According to SOGGA, a Pb-for-Sn substitution (Pb_Sn) (site 3 of 5) in Sn7GeO8 (P4mm, tetragonal) (site fraction 1/14) (remark: doubtful: it includes the strain energy of another functional's geometry) has a substitution energy of 0.47 eV. According to r²SCAN, Al4Ga2N5As (Cm, monoclinic) has a lattice constant a of 17.23 Å, a lattice constant b of 3.260 Å and a lattice constant c of 5.266 Å. According to vdW-DF2, a neutral Pt vacancy (next to 6 Al, 2 Pt, 2 Ta and 2 Ti) in TiTaPt2Al4 (Pmm2) (32-atom cell) has a density of states within about 0.4 eV of the Fermi level of 0.684 states/eV per atom. According to HSE, the tungsten tin sulfide WSnS4 (Cm, monoclinic) (remark: doubtful: it includes the strain energy of another functional's geometry) has an energy of formation of -0.27 eV per atom. At the r2SCAN+SOC level, Ga substituting for Al (7-fold site) in SrCu2Al3 (Cmcm) (1 in 12) shows a density of states within about 0.4 eV of the Fermi level of 0.218 states/eV per atom. According to PBEsol+DMFT, the (100) surface of MgMnCu2S4 (I-42m) (10.6 Å film) has a largest lasting moment of a d shell in the paramagnet of 4.250 μB and a largest instantaneous moment of a d shell of 4.328 μB. According to PET-MAD-S 1.6 (machine-learned potential), RaLi2GeSe4 (I-42m, tetragonal) has an energy of formation of -1.27 eV per atom. According to GGA-PBEsol, a film with its surfaces parallel to the (010) planes of nickel silver selenide NiAgSe3 (thickness: approx. 12 Å, indexing: ordered cell) has a work function of 5.17 eV. According to HSE, intermetallic BaSr2Zn(110) surface (P4/mmm, tetragonal) (film 8.4 angstroms in thickness) has a calculated band gap of 0.00 eV. At the r²SCAN level, the (100) surface of TaSn2 (Fddd) (5.6 Å film) shows a mean distance to the nearest neighbour of 2.754 Å, a distance between the film's outermost nuclei of 4.716 Å and a shortest distance between two atoms of 2.636 Å. At the PET-MAD-S 1.6 (machine-learned potential) level, the (100) face of silver indium sulfide AgInS2 (Pna2_1, orthorhombic) (film 14.0 angstroms in thickness) shows a surface energy of 0.41 J/m². At the revTPSS level, LaRh4Hg (F-43m) shows a density of states within about 0.4 eV of the Fermi level of 1.245 states/eV per atom. According to GGA-PBEsol, intermetallic NiCu3(110) surface (P4/mmm, tetragonal) (film 7.1 angstroms in thickness) has a surface energy of 2.06 J/m². According to GGA-PBEsol, intermetallic HfTiMoPd (P4mm, tetragonal) has an elastic Debye temperature of 310.1 K. At the MS-PBEl level, CuClI(100) surface (P-1, triclinic) (film 16.2 angstroms in thickness) shows a density of states within about 0.2 eV of the Fermi level of 0.887 states/eV per atom. At the SevenNet-l3i5 (machine-learned potential) level, Al4N2PAs (P3m1, trigonal) shows a volume of 15.5 Å³ per atom. According to optPBE-vdW, intermetallic Ta6FeRu (C2/m, monoclinic) has a volume of 16.7 Å³ per atom. According to GGA-PBEsol, Mn2Rh4AlSi (P4/mmm) has a volume of 13.1 Å³ per atom. According to GGA-PBEsol, the (110) surface of NiAu4Zn3 (P4/mmm) (11.1 Å film) has a density of states within about 0.2 eV of the Fermi level of 0.392 states/eV per atom. At the GGA-PBEsol level, a film with its surfaces parallel to the (10-10) planes of magnesium cadmium zinc sulfide MgCd3Zn2S6 (thickness ≈ 12 Å, indexed as {11-20} in the underlying hexagonal cell) shows a lattice constant a of 6.534 Å, a lattice constant b of 6.899 Å, a mean distance to the nearest neighbour of 2.360 Å and a height between the outermost atoms of 10.51 Å. At the r²SCAN level, a C-for-N substitution (C_N) (site 1 of 7) in hafnium titanium nitride Hf3Ti4N7 (I4mm, tetragonal) (14.3% C doping) shows a density of states within about 0.4 eV of the Fermi level of 0.335 states/eV per atom. At the GGA-PBEsol level, intermetallic VAu2 (Cmcm, orthorhombic) shows a density of states within about 0.4 eV of the Fermi level of 1.037 states/eV per atom, a spin polarisation near the Fermi level of 64.33 % and a largest spin moment on one atom of 1.468 μB. At the GGA-PBEsol level, intermetallic CoPdNi2(11-20) surface (P-6m2, hexagonal) (film 5.1 angstroms in thickness) shows a mean distance to the nearest neighbour of 2.389 Å, a distance between the film's outermost nuclei of 4.217 Å and a shortest distance between two atoms of 2.300 Å. At the LDA level, the (100) surface of UPb2 (Cmmm) (4.5 Å film) shows a calculated band gap of 0.00 eV.